First-principles data

We ran r²SCAN+U on monoclinic O$_8$TiV$_3$ [Cc] and found that its valence-band effective DOS at 300 K is 1.6e+20 cm⁻³, its splitting between the top valence band and the next same-spin band is 0.06 eV and its energy offset to the valence-band maximum of the other spin channel is 2.19 eV.
We ran DFT-r2SCAN on monoclinic EuK$_3$O$_8$V$_2$ [P2$_1$/m] and found that its magnetization M is 0.43 μB/atom.
When tetragonal AlSnSrZn$_2$ [I4mm] is calculated with DFT-r2SCAN, the modulus of the zinc nuclear quadrupole coupling e²Qq/h is 9.83 MHz, the highest nuclear quadrupole resonance frequency of zinc is 2.88 MHz, the V$_{zz}$ at the Al nucleus is 0.43 ×10²¹ V/m², the Al-site field-gradient asymmetry parameter is 0.00, the modulus of the aluminum nuclear quadrupole coupling e²Qq/h is 1.51 MHz and the highest nuclear quadrupole resonance frequency of aluminum is 0.452 MHz.
We ran DFT-r2SCAN on triclinic Hf$_3$O$_8$Ti [P-1] and found that its conduction-band effective mass at 30° from the normal to the (001) plane is 7.0 m₀, its electron effective mass at 37° from the normal to the bc plane is 30 m₀ and its electron effective mass at 44° from the b axis is 36 m₀.
When tetragonal Ru$_4$Ta$_5$W [P4/mmm] is calculated with DFT-r2SCAN, the μ$_{0M}$ is 0.10 T and the electron spin polarisation at ε$_F$ is 48 %.
When monoclinic Al$_2$As$_4$CaSr$_2$ [C2/m] is calculated with r²SCAN+rVV10, the average Bader volume of Sr is 20.5 Å^3, the average Bader volume of Ca is 13.6 Å^3, the average Bader volume of Al is 7.8 Å^3 and the average Bader volume of As is 38.6 Å^3.
We ran r²SCAN+rVV10 on orthorhombic Au$_2$CsSbSe$_4$ [I222] and found that its energy spacing of the two uppermost valence bands is 0.39 eV.
When monoclinic CdCu$_2$S$_3$SeSn [Cm] is calculated with r²SCAN shifted to the HSE06 gap, the zero-frequency electronic refractive index is 2.92, the electronic part of the relative permittivity (ε$_{el}$) is 8.51, the index of refraction n for 589 nm light is 3.14, the optical anisotropy Δn in the long-wavelength limit is 0.196, the optical birefringence at 589 nm is 0.211 and the direct absorption edge (α = 1 μm⁻¹) is 0.99 eV.
We ran DFT-r2SCAN on orthorhombic GaScZn [Imm2] and found that its NN Zn–Ga separation is 2.48 angstrom and its NN Sc–Zn separation is 2.87 angstrom.
We ran DFT-r2SCAN on tetragonal LaPd$_{12}$Y$_3$ [P4/mmm] and found that its number of electrons in occupied 4d states per Pd atom is 9.3 and its normalized first moment of the occupied Pd 4d projected density of states about E$_F$ is -2.59 eV.
When orthorhombic Ca$_2$CuN$_2$Ni [Pmmm] is calculated with DFT-r2SCAN, the dip position in the reflection spectrum is 540 nm and the dip reflectance is 27 %.
We ran r²SCAN+rVV10 on orthorhombic Ag$_5$BaSe$_4$ [Immm] and found that its absorption cross section per unit volume of a small sphere in water from 400 to 700 nm is 7.4 μm²/μm³ and its absorption cross section per unit volume of a small sphere in water from 700 to 1350 nm is 12 μm²/μm³.
When tetragonal CaGe$_2$Rh$_4$ [P4$_2$/mnm] is calculated with DFT-r2SCAN, the ρλ product along the least favorable axis is 23.7 ×10⁻¹⁶ Ω m².
When InSbO4 [P21/c] is calculated with DFT-r2SCAN, the V$_{zz}$ at the In nucleus is -6.65 ×10²¹ V/m², the In-site field-gradient asymmetry parameter is 0.65, the modulus of the indium nuclear quadrupole coupling e²Qq/h is 124 MHz, the highest nuclear quadrupole resonance frequency of indium is 20.0 MHz, the V$_{zz}$ at the Sb nucleus is 6.62 ×10²¹ V/m² and the Sb-site field-gradient asymmetry parameter is 0.35.
When monoclinic CaSO$_4$·2H$_2$O [C2/c] is calculated with r²SCAN+rVV10, the conduction-band effective mass at 5° from the normal to the (001) plane is 0.54 m₀, the b-axis electron effective mass is 0.55 m₀ and the electron effective mass m$_e$* at 5° from a is 0.57 m₀.
When orthorhombic Co$_3$Ga$_9$Y$_2$ [Cmcm] is calculated with DFT-r2SCAN, the NN Co–Ga separation is 2.48 angstrom and the NN Y–Ga separation is 2.95 angstrom.
We ran DFT-r2SCAN on double perovskite Ca$_2$NbO$_6$Sc and found that its elastic constant C$_{11}$ is 276 GPa, its elastic constant C$_{12}$ is 120 GPa, its elastic constant C$_{13}$ is 94.5 GPa, its elastic constant C$_{22}$ is 304 GPa, its elastic constant C$_{23}$ is 95.1 GPa and its elastic constant C$_{33}$ is 300 GPa.
When monoclinic C$_6$H$_4$F$_2$ [P2$_1$/c] is calculated with r²SCAN+rVV10, the Pugh ratio (K/G) is 2.82, the longitudinal wave speed c$_L$ is 3.15 km s⁻¹, the transverse sound velocity is 1.54 km s⁻¹, the mean sound speed is 1.73 km s⁻¹, the θ$_D$ is 241 K and the κ$_{min}$ is 0.76 W/(m K).
We ran DFT-r2SCAN on the 119Sn Mössbauer spectrum of tetragonal GaPt$_5$Sn [P4/mmm] and found that its isomeric shift of Sn referred to CaSnO$_3$ or SnO$_2$ is 1.35 mm/s, its QS(Sn) is 0.62 mm/s, its V$_{zz}$ at the Sn nucleus is -7.48 ×10²¹ V/m² and its Sn-site field-gradient asymmetry parameter is 0.00.
We ran DFT-r2SCAN on monoclinic Ca$_4$MgRh [C2/c] and found that its lightness (L*) is 82, its a* (CIELAB colour) is 2, its CIELAB b* (+ yellow, − blue) is 10 and its C* value in CIELAB color space is 10.
When ZrTiCo2 [Cmcm] is calculated with DFT-r2SCAN, the V$_{zz}$ at the Zr nucleus is -0.51 ×10²¹ V/m², the Zr-site field-gradient asymmetry parameter is 0.24, the modulus of the zirconium nuclear quadrupole coupling e²Qq/h is 2.19 MHz, the highest nuclear quadrupole resonance frequency of zirconium is 0.648 MHz, the V$_{zz}$ at the Ti nucleus is -0.34 ×10²¹ V/m² and the Ti-site field-gradient asymmetry parameter is 0.64.
We ran DFT-r2SCAN on tetragonal Ga$_5$Ni$_4$Ru [P4/mmm] and found that its computed E$_g$ is 0.00 eV.
We ran DFT-r2SCAN on tetragonal NiRh$_4$ [I4/m] and found that its magnetization M is 0.35 μB/atom.
When cubic Mg$_6$S$_8$Zr [Fm-3m] is calculated with r²SCAN shifted to the HSE06 gap, the direct absorption edge (α = 10 μm⁻¹) is 3.32 eV, the α$_{direct}$ at λ = 589 nm is 0.00 per μm and the ideal solar cell efficiency for a 0.5 μm thick absorber with direct absorption only is 3.9 %.
We ran DFT-r2SCAN on monoclinic Cl$_6$H$_2$Zr [C2/c] and found that its E$_g$ (r2SCAN, no SOC) is 3.81 eV.
When tetragonal AuGeMg$_2$ [P4/mmm] is calculated with DFT-r2SCAN, the mean ε2 over 800–2500 nm (interband only, no Drude term) is 24.
When monoclinic BaCo$_4$O$_7$Y [Cc] is calculated with r²SCAN+U, the μ$_{0M}$ is 0.066 T.
When monoclinic Ag$_2$BaSSiTe$_3$ [Cm] is calculated with r²SCAN+rVV10, the density ρ is 5.61 g/cm³.
We ran r²SCAN+rVV10 on Ca6AsP2I3 [C2/m] and found that its NN Ca–P separation is 2.85 angstrom, its NN Ca–As separation is 2.89 angstrom and its NN Ca–I separation is 3.34 angstrom.
We ran DFT-r2SCAN on hexagonal GaN$_3$Y$_4$ [P6$_3$/mmc] and found that its optical dielectric constant (real part, 633 nm) is 0.79 and its ε$_2$ at 633 nm is 6.3.
When monoclinic BiCl$_6$Na$_3$ [C2] is calculated with r²SCAN+rVV10 shifted to the HSE06 gap, the principal refractive index at 589 nm (axis nearly normal to the ab plane) is 1.82, the n (λ = 589 nm, E at 6° to a) is 1.85 and the refractive index for 589 nm light polarised parallel to the b-axis is 1.85.
We ran DFT-r2SCAN on orthorhombic BiPd$_2$Pt [Pmma] and found that its Im ε$_{inter}$ at ħω = 0.5 eV is 87, its Im ε$_{inter}$ at ħω = 0.75 eV is 68, its Im ε$_{inter}$ at ħω = 1 eV is 52, its Im ε$_{inter}$ at ħω = 1.25 eV is 46, its Im ε$_{inter}$ at ħω = 1.5 eV is 38 and its Im ε$_{inter}$ at ħω = 2 eV is 27.